Simulation summary

| compound | space group | method | result |
|---|---|---|---|
| CaIr2P2 | P3221 | r²SCAN | modulus of rigidity (G) 55 GPa; Young's modulus 146 GPa |
| AlCuP₂Se₆ | R3 | HSE | calculated direct band gap 2.36 eV |